Computed values

Q: What does r2SCAN meta-GGA give for CaCu2Sn (space group Fm-3m)?
A: The computed band gap is 0.00 eV.

Task: estimate the r2SCAN meta-GGA result for Pb2Sc14N10S3 (space group P-6m2).
Answer: mean atomic volume 14.7 Å³/atom

Task: estimate the the study of a defect (r2SCAN, against HSE06's band edges) result for F_{i} in ZnGaAlO4 (space group Imma).
Answer: ΔH_f of the defect at E_F = E_VBM + E_g/2 in its most favorable growth limit 3.72 eV and fluorine interstitial defect formation energy relative to the pure element, with the Fermi level at midgap 0.85 eV

Q: What does r2SCAN meta-GGA give for Ra4TiO6 (space group I4/mmm)?
A: The computed band gap is 1.81 eV.

Task: estimate the r2SCAN meta-GGA result for SrRu2Ge2 (space group I4/mmm).
Answer: E_form -0.55 eV per atom

Task: estimate the r2SCAN+rVV10 result for GdAg7HgSn3Te4Se8 (space group P1) (remark: the magnetic order is undecided).
Answer: magnetic moment 0.29 μB/atom

Task: estimate the r2SCAN meta-GGA result for HeNi2Si4 (space group R-3m) (non-spin-polarized).
Answer: mean atomic volume 11.7 Å³/atom

Task: estimate the r2SCAN meta-GGA result for ZnAl2Ge3Te3 (space group C2/m).
Answer: bulk modulus 26 GPa

Q: What does r2SCAN meta-GGA give for Cd2AlSbO6 (space group P21/c)?
A: The E_form is -1.91 eV per atom.

Task: estimate the r2SCAN meta-GGA result for TaNb2O6 (space group P21/c).
Answer: maximum local magnetic moment 0.19 Bohr magnetons, saturation magnetization 0.00 T and energy by which FM order is favored over the best competing order -3 meV per magnetic atom

Q: What does r2SCAN+rVV10 give for ordered AgIn0.5Ga0.5Se2 (space group I-4)?
A: The density is 5.70 g/cm³, the energy above the convex hull of competing phases is 1 meV/atom and the cohesive energy (E_coh) is 3.35 eV per atom.

Q: What does r2SCAN meta-GGA give for Ta5NbC6 (space group C2/m)?
A: The density is 13.30 g/cm³, the energy above the convex hull of competing phases is 5 meV/atom, the cohesive energy (E_coh) is 8.34 eV per atom and the density of states at the Fermi level is 0.28 per eV per atom.